When the reaction Mo(CH2CHCH2)4* + O* → Mo(CH2CHCH2)3(CH2CHCH)* + OH* on Mo(110) precovered with 9.1 O per nm² (1.75 nm² cell) is calculated with harmonic transition-state theory on optB88-vdW//rev-vdW-DF2 (remark: the same calculation in rev-vdW-DF2 missed its lab check on clean surfaces' barriers; may be too fast, as any rise to the separated fragments isn't counted), the log10 of the forward rate constant in s⁻¹ at 200 °C, per site at unit coverages is -1.7, the log10 of the forward rate constant in s⁻¹ at 300 °C, per site at unit coverages is 0.9 and the log10 of the forward rate constant in s⁻¹ at 400 °C, per site at unit coverages is 2.8.

We ran harmonic transition-state theory on RPBE//rev-vdW-DF2 on the reaction Al(C2H5)3* → Al(C2H5)2* + C2H5* on Al-terminated Al3Ti(110) precovered with 2.9 N(CH3)2 per nm² (1.4 nm² cell) (remark: it may split as it lands; may be too fast, as any rise to the separated fragments isn't counted; the reactant is unbound in this method, so this means little) and found that its log10 k_fwd (s⁻¹) at 200 °C is 3.2, its log10 k_fwd (s⁻¹) at 300 °C is 4.6 and its log10 k_fwd (s⁻¹) at 400 °C is 5.5.

We ran harmonic transition-state theory on rev-vdW-DF2 on the elementary step CH₃CH₂OH* → CH₂CH₂OH* + H* on the Ru(0001) surface precovered by 3.1 Me-amd nm⁻² (1.59 nm² cell, Me-amd: N,N'-dimethylacetamidinate) (remark: this method missed its lab check on clean surfaces' barriers) and found that its log10 k_fwd (s⁻¹) at 200 °C is 1.6, its log10 k_fwd (s⁻¹) at 300 °C is 3.3, its log10 k_fwd (s⁻¹) at 400 °C is 4.6, its log₁₀(k_−1/s⁻¹), reverse step, per site with θ = 1 for each reacting adsorbate, T = 300 °C is 7.8 and its log10 of the reactive sticking coefficient at 300 °C, neglecting site blocking by the layer is -9.3.

We ran harmonic transition-state theory on RPBE//rev-vdW-DF2 on the reaction Hf(NH2)F* → Hf(NH)F* + H* on Hf/N-terminated HfN(100) (remark: the barrier may be too low, as DFT didn't follow the whole path) and found that its log10 k_fwd (s⁻¹) at 200 °C is 4.9, its log10 k_fwd (s⁻¹) at 300 °C is 6.3, its log10 k_fwd (s⁻¹) at 400 °C is 7.3 and its log₁₀(k_−1/s⁻¹), reverse step, per site with θ = 1 for each reacting adsorbate, T = 300 °C is 1.3.

When the reaction Rh(acac)(cod)* → Rh(CH3C(O)CHC(CH2)O)(cod)* + H* on Rh(111) precovered with 5.1 O per nm² (1.57 nm² cell, acac: acetylacetonate, cod: 1,5-cyclooctadiene) is calculated with harmonic transition-state theory on RPBE//rev-vdW-DF2 (remark: may be too fast, as any rise to the separated fragments isn't counted; the reactant is unbound in this method, so this means little), the log10 k_fwd (s⁻¹) at 200 °C is 8.6, the log10 k_fwd (s⁻¹) at 300 °C is 9.4 and the log10 k_fwd (s⁻¹) at 400 °C is 9.9.

When the reaction SiH3CH3* → SiH2CH3* + H* on Si-terminated PtSi(011) (axes b < a < c) precovered with 4.4 PF3 per nm² (slab area 1.58 × 10⁻¹⁴ cm² per cell) is calculated with harmonic transition-state theory on rev-vdW-DF2 (remark: this method missed its lab check on clean surfaces' barriers; the layer rearranges into a lower form than its reference; the layer has a lower arrangement that the search missed; counts from the reactant's rearranged layer; the search may have missed a lower arrangement of the layer), the log10 k_fwd (s⁻¹) at 200 °C is 4.6, the log10 k_fwd (s⁻¹) at 300 °C is 5.7 and the log10 k_fwd (s⁻¹) at 400 °C is 6.4.

When the reaction Al(CH3CH(CH2)CH3)3* → Al(CH3CH(CH2)CH3)2* + CH3CH(CH2)CH3* on Al-terminated θ-CuAl2(001) precovered with 1.6 hfac per nm² (1.83 nm² cell, hfac: hexafluoroacetylacetonate) is calculated with harmonic transition-state theory on r2SCAN+rVV10//rev-vdW-DF2 (remark: the same calculation in rev-vdW-DF2 missed its lab check on clean surfaces' barriers; the surface itself rearranges; it may split as it lands; the barrier may be far too high, as the top wasn't joined to the reactant; no saddle, as the path falls straight to the products; may be too fast, as any rise to the separated fragments isn't counted), the log10 k_fwd (s⁻¹) at 200 °C is 9.1, the log10 k_fwd (s⁻¹) at 300 °C is 9.3 and the log10 k_fwd (s⁻¹) at 400 °C is 9.4.

When the reaction Ti(N(CH3)2)2Cl2* → Ti(N(CH3)2)Cl2* + N(CH3)2* on Al-terminated γ-TiAl(110) precovered with 5.8 C2H5 per nm² (1.37 nm² cell) is calculated with harmonic transition-state theory on RPBE//rev-vdW-DF2 (remark: the surface itself rearranges; may include the slab's own magnetism; the layer rearranges into a higher form than its reference, and a lower one may exist; may include a further rebuilding of the surface; only an estimate, as no saddle converged; may be too fast, as any rise to the separated fragments isn't counted; the reactant is unbound in this method, so this means little), the log10 k_fwd (s⁻¹) at 200 °C is -37.5, the log10 k_fwd (s⁻¹) at 300 °C is -29.1 and the log10 k_fwd (s⁻¹) at 400 °C is -23.1.

We ran harmonic transition-state theory on r2SCAN+rVV10//rev-vdW-DF2 on Si₂H₆(ads) → SiH₃SiH₂(ads) + H(ads) on Si-terminated NbSi₂(101̄2), CH₃O-precovered at 7.8 nm⁻² (slab area 1.53 × 10⁻¹⁴ cm² per cell) (remark: the same calculation in rev-vdW-DF2 missed its lab check on clean surfaces' barriers; the surface itself rearranges; an adsorbed state may be short-lived; it may split as it lands; the barrier may be far too high, as the top wasn't joined to the reactant; no saddle, as the path falls straight to the products) and found that its log10 k_fwd (s⁻¹) at 200 °C is -2.1, its log10 k_fwd (s⁻¹) at 300 °C is -0.1 and its log10 k_fwd (s⁻¹) at 400 °C is 1.3.

When the elementary step CH₃CH₂I(ad) → CH₂CH₂I(ad) + H(ad) on acac-modified Ir(111) (ligand density 3.1 nm⁻²) (1.61 nm² cell, acac: acetylacetonate) is calculated with harmonic transition-state theory on rev-vdW-DF2 (remark: this method missed its lab check on clean surfaces' barriers; the layer has a lower arrangement that the search missed; the barrier may be too high, as the path starts above the reactants' lowest state; the layer rearranges into a higher form than its reference, and a lower one may exist; the search may have missed a lower arrangement of the layer), the log10 k_fwd (s⁻¹) at 200 °C is -0.8, the log10 k_fwd (s⁻¹) at 300 °C is 1.5, the log10 k_fwd (s⁻¹) at 400 °C is 3.1 and the log10 of the reactive sticking coefficient at 300 °C, neglecting site blocking by the layer is -11.9.

When the decomposition of Co(CO)₃(NO)* to Co(CO)₃* + NO* on the (110) face of CoAl terminated by both aluminum and cobalt and carrying 14.3 Al adatoms per square nanometer (slab area 0.91 × 10⁻¹⁴ cm² per cell) is calculated with harmonic transition-state theory on r2SCAN+rVV10//rev-vdW-DF2 (remark: the same calculation in rev-vdW-DF2 missed its lab check on clean surfaces' barriers; the surface itself rearranges; the layer rearranges into a lower form than its reference; an adsorbed state may be short-lived; only an estimate, as no saddle converged; the slab's lower magnetic state isn't used; may be too fast, as any rise to the separated fragments isn't counted), the log10 k_fwd (s⁻¹) at 200 °C is 8.4, the log10 k_fwd (s⁻¹) at 300 °C is 9.2 and the log10 k_fwd (s⁻¹) at 400 °C is 9.7.

We ran harmonic transition-state theory on optB88-vdW//rev-vdW-DF2 on the reaction Co(tmeda)Cl2* → Co(CH3N(CH3)CH2CHN(CH3)CH3)Cl2* + H* on Si-terminated CoSi2(111) precovered with 6.1 Co per nm² (1.49 nm² cell, tmeda: tetramethylethylenediamine) (remark: the same calculation in rev-vdW-DF2 missed its lab check on clean surfaces' barriers; an adsorbed state may be short-lived; the barrier may be too high, as the path starts above the reactants' lowest state; may be too fast, as any rise to the separated fragments isn't counted) and found that its log10 k_fwd (s⁻¹) at 200 °C is -1.4, its log10 k_fwd (s⁻¹) at 300 °C is 0.9 and its log10 k_fwd (s⁻¹) at 400 °C is 2.5.

We ran harmonic transition-state theory on r2SCAN+rVV10//rev-vdW-DF2 on decomposition of adsorbed Co(CH₂CHCH₂)(CO)₃ to adsorbed Co(CH₂CHCH₂)(CO)₂ and adsorbed CO on the Co(0001) surface (remark: the same calculation in rev-vdW-DF2 missed its lab check on barriers; a ligand is bound by another atom than usual; its magnetic state may differ from rev-vdW-DF2's; it probably has a faster way to split; the saddle is mainly another motion than the bond's breaking) and found that its log10 k_fwd (s⁻¹) at 200 °C is 9.8, its log10 k_fwd (s⁻¹) at 300 °C is 10.3 and its log10 k_fwd (s⁻¹) at 400 °C is 10.6.

When SiCl₃N(CH₃)₂* dissociation to SiCl₂N(CH₃)₂* and Cl* on NiSi(010) with mixed Ni/Si termination (indexed with b < a < c) is calculated with harmonic transition-state theory on rev-vdW-DF2 (remark: this method missed its lab check on barriers), the log10 k_fwd (s⁻¹) at 200 °C is 9.5, the log10 k_fwd (s⁻¹) at 300 °C is 9.8, the log10 k_fwd (s⁻¹) at 400 °C is 10.0, the log₁₀(k_−1/s⁻¹), reverse step, per site with θ = 1 for each reacting adsorbate, T = 300 °C is -1.5 and the log10 of the probability of reaction per surface impingement from the gas at 300 °C is -2.2.

When the reaction CoCp(CO)2* → Co(CO)2* + (Cp)* on Co/Si-terminated CoSi(100) precovered with 6.4 Cl per nm² (slab area 1.56 × 10⁻¹⁴ cm² per cell) is calculated with harmonic transition-state theory on optB88-vdW//rev-vdW-DF2 (remark: the same calculation in rev-vdW-DF2 missed its lab check on clean surfaces' barriers; the surface itself rearranges; the layer rearranges into a higher form than its reference, and a lower one may exist; DFT didn't follow the whole path; may be too fast, as any rise to the separated fragments isn't counted), the log10 k_fwd (s⁻¹) at 200 °C is -2.7, the log10 k_fwd (s⁻¹) at 300 °C is 0.1 and the log10 k_fwd (s⁻¹) at 400 °C is 2.0.

When AlClF₂(ads) → AlClF(ads) + F(ads) on RuAl(110) with mixed Al/Ru termination is calculated with harmonic transition-state theory on optB88-vdW//rev-vdW-DF2 (remark: the same calculation in rev-vdW-DF2 missed its lab check on barriers), the log10 k_fwd (s⁻¹) at 200 °C is 7.7, the log10 k_fwd (s⁻¹) at 300 °C is 8.7, the log10 k_fwd (s⁻¹) at 400 °C is 9.4, the log₁₀(k_−1/s⁻¹), reverse step, per site with θ = 1 for each reacting adsorbate, T = 300 °C is 12.8 and the log10 of the probability of reaction per surface impingement from the gas at 300 °C is 0.0.

When AlH₃Cl* → AlH₃* + Cl* on the Al-terminated NiAl(100) surface is calculated with harmonic transition-state theory on RPBE//rev-vdW-DF2, the log10 k_fwd (s⁻¹) at 200 °C is 7.8, the log10 k_fwd (s⁻¹) at 300 °C is 8.6, the log10 k_fwd (s⁻¹) at 400 °C is 9.2 and the log₁₀(k_−1/s⁻¹), reverse step, per site with θ = 1 for each reacting adsorbate, T = 300 °C is 9.2.

We ran harmonic transition-state theory on RPBE//rev-vdW-DF2 on the reaction SiH4* → SiH3* + H* on Si-terminated tetragonal MoSi2(112) precovered with 1.8 C6H6 per nm² (1.65 nm² cell) (remark: the reactant is unbound in this method, so this means little) and found that its log10 k_fwd (s⁻¹) at 200 °C is 6.4, its log10 k_fwd (s⁻¹) at 300 °C is 7.2 and its log10 k_fwd (s⁻¹) at 400 °C is 7.8.

When the reaction H2* + F* → HF* + H* on Si-terminated ZrSi2(021) (axes c < a < b) is calculated with harmonic transition-state theory on rev-vdW-DF2 (remark: this method missed its lab check on barriers), the log10 of the forward rate constant in s⁻¹ at 200 °C, per site at unit coverages is 1.2, the log10 of the forward rate constant in s⁻¹ at 300 °C, per site at unit coverages is 3.2, the log10 of the forward rate constant in s⁻¹ at 400 °C, per site at unit coverages is 4.7 and the log₁₀(k_−1/s⁻¹), reverse step, per site with θ = 1 for each reacting adsorbate, T = 300 °C is 8.4.

We ran harmonic transition-state theory on RPBE//rev-vdW-DF2 on the reaction Si2H6* → 2 SiH3* on Ni-terminated δ-Ni2Si(100) (axes b < a < c) precovered with 2.9 CH2CHCH2 per nm² (1.05 nm² cell) (remark: the layer rearranges into a higher form than its reference, and a lower one may exist; it may split as it lands; only an estimate, as no saddle converged) and found that its log10 k_fwd (s⁻¹) at 200 °C is 4.9, its log10 k_fwd (s⁻¹) at 300 °C is 6.4 and its log10 k_fwd (s⁻¹) at 400 °C is 7.4.

When the CHCC* → CCC* + H* step on the (001) face of Al/Cu-terminated η2-CuAl, indexed with b < c < a is calculated with harmonic transition-state theory on optB88-vdW//rev-vdW-DF2 (remark: the same calculation in rev-vdW-DF2 missed its lab check on barriers), the log10 k_fwd (s⁻¹) at 200 °C is -8.7, the log10 k_fwd (s⁻¹) at 300 °C is -4.8, the log10 k_fwd (s⁻¹) at 400 °C is -2.1 and the log₁₀(k_−1/s⁻¹), reverse step, per site with θ = 1 for each reacting adsorbate, T = 300 °C is 5.8.

When the reaction ZrCp2Cl2* + Al(CH3)3* → ZrCp2Cl* + Al(CH3)3Cl* on Al-terminated D023-ZrAl3(110) is calculated with harmonic transition-state theory on r2SCAN+rVV10//rev-vdW-DF2 (remark: the same calculation in rev-vdW-DF2 missed its lab check on barriers; the path may rise further; only an estimate, as no saddle converged), the log10 of the forward rate constant in s⁻¹ at 200 °C, per site at unit coverages is 4.8, the log10 of the forward rate constant in s⁻¹ at 300 °C, per site at unit coverages is 6.4, the log10 of the forward rate constant in s⁻¹ at 400 °C, per site at unit coverages is 7.4 and the log₁₀(k_−1/s⁻¹), reverse step, per site with θ = 1 for each reacting adsorbate, T = 300 °C is 8.3.

When the reaction SiI2* → SiI* + I* on Si-terminated Mo5Si3(110) is calculated with harmonic transition-state theory on optB88-vdW//rev-vdW-DF2 (remark: the same calculation in rev-vdW-DF2 missed its lab check on barriers), the log10 k_fwd (s⁻¹) at 200 °C is 9.0, the log10 k_fwd (s⁻¹) at 300 °C is 9.6, the log10 k_fwd (s⁻¹) at 400 °C is 10.0, the log₁₀(k_−1/s⁻¹), reverse step, per site with θ = 1 for each reacting adsorbate, T = 300 °C is 4.5 and the log10 of the probability of reaction per surface impingement from the gas at 300 °C is 0.0.

We ran harmonic transition-state theory on optB88-vdW//rev-vdW-DF2 on the reaction HCN* → CH* + N* on Si-terminated tetragonal WSi2(112) precovered with 14.5 Si per nm² (1.24 nm² cell) (remark: the same calculation in rev-vdW-DF2 missed its lab check on clean surfaces' barriers; an adsorbed state may be short-lived; the surface itself rearranges; the search may have missed a lower arrangement of the layer) and found that its log10 k_fwd (s⁻¹) at 200 °C is 12.1, its log10 k_fwd (s⁻¹) at 300 °C is 12.2 and its log10 k_fwd (s⁻¹) at 400 °C is 12.3.